| crystal | system | functional | remark | mean F-Si ICOHP for added F bonded to 1 Si [eV] | mean fluorine–silicon bond order (ICOBI) for added fluorine bound to 1 Si |
|---|---|---|---|---|---|
| a rearranged form of α-cristobalite SiO2(101) with NH2, after adsorbing 3.7 HF per nm² | 1.63 nm² cell | r²SCAN+rVV10 | from a provisional projection; the surface is metastable, as it has a lower form | -8.43 | 0.61 |
| β-Si$_{3}$N$_{4}$(0001) (6.0 OH nm⁻², 6.0 NH nm⁻²) covered with 5.3 nm⁻² of adsorbed HF | 1.50 nm² cell | r²SCAN+rVV10 | a rebuilt layer, which a real surface needn't reach; from a provisional projection; the starting surface has a lower form | -8.69 | 0.64 |